DFT results

r²SCAN, against HSE06's band edges run on chalcopyrite BCuSe2, substitutional phosphorus impurity at the selenium site (PSe) finished: ionisation energy EA of the phosphorus acceptor measured from the valence-band edge = 0.72 eV, depth of the defect's deepest level from the nearer band edge = 0.72 eV